DFT results

Task: estimate the DFT (PBEsol) result for FeMn$_{4}$Rh$_{7}$Si$_{4}$ [P-43m] (remark: doubtful: the cell and its end members may not have kept one structure).
Answer: mixing enthalpy with respect to Fm-3m MnFe$_{2}$Si and Fm-3m MnRh$_{2}$Si 4.401 meV/atom

Q: What does SCAN+rVV10 give for a film with its surfaces parallel to the (010) planes of Al$_{2}$Pt$_{3}$ZnZr$_{3}$ (about 12 Å thick ({10-10} on the underlying hexagonal axes))?
A: The vacuum work function is 4.15 eV.

Q: What does r2SCAN meta-GGA give for the (110) surface of CaGaI3 [C2/m] (6.5 Å film)?
A: The VBM depth below vacuum is 6.22 eV.

Q: What does DFT (PBEsol) give for the (11-20) surface of PtAg2Cu4 [R3m] (4.1 Å film)?
A: The surface energy is 1.68 J m-2.

Q: What does r2SCAN meta-GGA give for a (111) film of Fr2PtI6 (about 13 Å thick (on the ordered crystal's own axes), with Rb for the outermost Fr)?
A: The VBM depth below vacuum is 5.78 eV.

Task: estimate the DFT (PBEsol) result for InOSc [R-3m].
Answer: formation enthalpy -2.10 eV per atom

Q: What does r²SCAN+SOC give for CaCdHP [P6$_{3}$mc]?
A: The computed width of the largest electronic gap close to E$_{F}$ is 1.458 eV and the computed occupied-unoccupied gap is 1.458 eV.

Q: What does AM05 give for Au substituting for Mg (4-fold site) in Mg5ZnGa2 [P63/mmc] (1 in 30) (remark: doubtful: it includes the strain energy of another functional's geometry)?
A: The energy of substitution is -0.67 eV.

Q: What does r²SCAN+D3(BJ)-ATM give for $\mathrm{Cs_{K}}$ (q = 0) in As$_{2}$Cs$_{2}$HgK$_{2}$ [R-3m] (28-atom cell, from the pure elements)?
A: The E$_{form}$ is 0.01 eV.

Q: What does DFT (PBEsol) give for Ga substituting for Al (site 1 of 4) in AgAl7 [R-3m] (1 in 28)?
A: The electronic DOS in a window of about ±0.4 eV centered on the Fermi energy is 0.362 states/eV per atom.

Q: What does rVV10 give for $\mathrm{V_{Re}}$ (q = 0) in NiRe$_{2}$O$_{8}$ (nickel(II) perrhenate) [P-3m1] (33-atom cell)?
A: The computed occupied-unoccupied gap is 0.639 eV.

Task: estimate the r2SCAN meta-GGA result for $\mathrm{Si_{i}}$ (q = 0) in Se$_{3}$SiTe$_{3}$Y$_{8}$ [R-3m] (30-atom cell, from the pure elements).
Answer: E$_{form}$ -2.77 eV